Computed values

formula	case	theory	remark	calculated energy gap (counting any defect levels) [eV]
antipolar orthorhombic HfO2 (space group Pbca) in which lanthanum and scandium substitute for 6.25% and 6.25% of the cations, respectively, and 3.12% of the oxygen sites are left empty to compensate	fully relaxed Hf28La2Sc2O62 supercell, one special quasi-random structure	HSE06 on r2SCAN+rVV10 geometries	not checked against measurements	5.14